formula  space group  case  experiment  method  result
Zn2OS  No. 122  chlorine at the oxygen position, site fraction 1/10  ZnO0.5S0.5 (alloy): band gap = 2.6 eV (films by pulsed laser deposition and ALD)  r²SCAN+D3(BJ)  calculated widest gap near the Fermi level 1.763 eV; calculated gap between filled and empty levels 0.000 eV
K2RuOsO2Cl8  No. 2  -  -  LDA  net magnetic moment 0.08 μB per atom
Hg2Mg3STe2Se2  No. 6  -  -  MACE-MPA-0 (machine-learned potential)  volume 30.7 Å³ per atom
PdAu2Sn2  No. 15  -  -  r2SCAN  shortest distance between two atoms 2.800 Å